DFT results

## N in the Σ = 5 (210) symmetric tilt boundary of fcc Rh, tilt axis [001], interstitial segregant, 1.24 atoms/nm² of boundary
r2SCAN results
d$_{min}$(N-Rh): 2.01 Å
Bader charge of the N solute: -0.90 e
GB expansion along the plane normal, referenced to the clean GB: 0.06 Å